Task: estimate the ωB97M-V//r²SCAN+rVV10 result for Ti(OMe)4 adsorbed on α-cristobalite SiO2(101) with 4.9 single silanols per nm² (non-dissociative adsorption, θ = 0.61 nm⁻²) (remark: the same calculation in r2SCAN+rVV10 missed its lab check; counts from the monomer, though the vapour can be largely dimers).
Answer: adsorption energy, defined as E(adsorbate/surface) − E(surface) − E(free adsorbate) -1.19 eV

Task: estimate the r2SCAN result for an interstitial Li atom in HfO2 in Pca21 (remark: this charge state isn't settled).
Answer: nearest-neighbour Li–O distance, charge state -1 1.80 Å

Task: estimate the r²SCAN on HSE06 geometries result for Si-site Fe in beta-Si3N4 in P63/m (q = 0, S = 2, approx. Cs point group) (remark: the ground state is unsure).
Answer: total iron spin population 3.27 electrons, total nitrogen spin population 0.61 electrons and total silicon spin population 0.12 electrons

Q: What does rev-vdW-DF2 give for a 3-atom Cu cluster on Ge(100)-(2×1), with one H on each dimer atom (unreacted with the surface) (remark: the same calculation in r2SCAN+rVV10 missed its lab check; rests on an intact structure that is metastable against reacting with the surface; the flat form isn't level)?
A: The energy of the heaped or upright form less the flat-lying form is 0.00 eV.

Task: estimate the transition-state theory on PBE0-D3(BJ) with Lindemann falloff result for the gas-phase reaction SiBr(CH3)3 → Si(CH2)(CH3)2 + HBr (remark: the same calculation in ωB97M-V missed its lab check on main-group rates; the saddle lies below the separated products).
Answer: log10 of the rate coefficient in s⁻¹ at 300 °C with N2 as bath gas at 100 Pa -12.6

Task: estimate the r²SCAN+rVV10 result for Ce-doped polar orthorhombic Hf0.25Zr0.75O2 (Pca2₁) with Ce on 6.25% of cation sites (stress-free, single Zr23Hf7Ce2O64 special quasirandom structure, lowest-barrier path found without constraints for polarization reversal in 32 formula units) (remark: not checked against measurements; its saddle is one of uniform reversal).
Answer: energy barrier for polarization reversal 38.9 meV per formula unit

Q: What does rev-vdW-DF2//r²SCAN+rVV10 give for the reaction Al* + 3 F* + 2 HNMe2(g) → Al vacancy + AlF(NMe2)2(g) + 2 HF(g) at a top Al atom (originally bonded to 3 F and 3 O) on fluorinated α-Al2O3(0001), with 10.2 F per nm² (in a rebuilt form of the surface, 1.37 nm² cell) (remark: r2SCAN+rVV10 missed its lab check on which materials etch; the starting site has a lower form; the surface has many rebuilt forms, and lower ones may exist)?
A: The ΔE_overall per atom removed is 5.94 eV.

Task: estimate the harmonic transition-state theory on RPBE//rev-vdW-DF2 result for the reaction NH2N* → NH2* + N* on Mo(110).
Answer: base-10 logarithm of the forward reaction rate constant in s⁻¹ at 200 °C 8.4, base-10 logarithm of the forward reaction rate constant in s⁻¹ at 300 °C 9.3, base-10 logarithm of the forward reaction rate constant in s⁻¹ at 400 °C 10.0 and log10 of the reverse rate constant in s⁻¹ at 300 °C, per site at unit coverages -7.9

Task: estimate the transition-state theory on HSE06-D3(BJ)//r²SCAN+rVV10 result for the etch step (*Si)SiF3 + HF(g) + H2O(g) → *SiH + H2O(g) + SiF4(g) (HF breaking the last Si-Si back bond, with H2O as the proton's relay; once the site has reacted with 2 HF) on Si(100)-(2×1) surface with every surface dimer terminated by one H per atom (lateral cell area of 1.18 nm²) (remark: r2SCAN+rVV10 missed its lab check on barriers).
Answer: base-10 logarithm of the forward rate constant in s⁻¹ at 25 °C, with the adsorbed state as the initial state -12.6, base-10 logarithm of the forward rate constant in s⁻¹ at 250 °C, with the adsorbed state as the initial state -2.9 and base-10 logarithm of the forward rate constant in s⁻¹ at 600 °C, with the adsorbed state as the initial state 2.2

Q: What does optB88-vdW//rev-vdW-DF2 give for CH2CCH(ads) → CHCCH(ads) + H(ads) on NiSi(111) with mixed Ni/Si termination (remark: the same calculation in rev-vdW-DF2 missed its lab check)?
A: The intrinsic activation energy of the surface step, from the adsorbed reactant is 1.28 eV.

Q: What does r²SCAN+rVV10 give for Cu adatom on a free-standing 1H-WS2 monolayer with a nearest-neighbour S divacancy in the top layer (remark: this method missed its lab check)?
A: The depth of the deepest binding site below the free-atom energy (positive if bound) is 3.18 eV, the ΔE_TS for atom permeation, referenced to the gas-phase atom is 1.01 eV, the energy change on moving one Cu atom from the bulk to its most stable site is 0.96 eV, the transition-state energy for passing through the sheet, relative to bulk Cu is 5.15 eV, the energy at the most stable site relative to an adatom on the pristine sheet is -1.73 eV and the energy relative to an adatom on the pristine sheet at the transition state for passing through is 2.46 eV.

Q: What does harmonic transition-state theory on RPBE//rev-vdW-DF2 give for MoO(NH)Cl3* → MoONCl3* + H* on the Mo/N-terminated β-Mo2N(001) surface (remark: a much lower path may exist)?
A: The base-10 logarithm of the forward reaction rate constant in s⁻¹ at 200 °C is -5.5, the base-10 logarithm of the forward reaction rate constant in s⁻¹ at 300 °C is -2.1, the base-10 logarithm of the forward reaction rate constant in s⁻¹ at 400 °C is 0.4 and the log10 of the reverse rate constant in s⁻¹ at 300 °C, per site at unit coverages is 6.7.